* V6FeRu5 (Immm): DFT-r2SCAN field gradient Vzz (Fe) 0.67 ×10²¹ V/m², field gradient's asymmetry (Fe) 0.64
* orthorhombic Fe8Ge2B3 (Pmmn, orthorhombic): DFT-r2SCAN plasma frequency 2.65 eV, rms Fermi velocity 2.49 ×10⁵ m/s, resistivity times mean free path 21.4 ×10⁻¹⁶ Ω m², lowest plasma frequency 2.55 eV, highest plasma frequency 2.84 eV, resistivity times mean free path along best axis 15.6 ×10⁻¹⁶ Ω m²
* Ca10Sb4O3 (I4/mmm): DFT-r2SCAN states at Fermi level with spin-orbit coupling 0.36 per eV per atom
* monoclinic nickel scandium fluoride NiScF5 (C2/c, monoclinic): r2SCAN+U elastic constant (C46) -6.1 GPa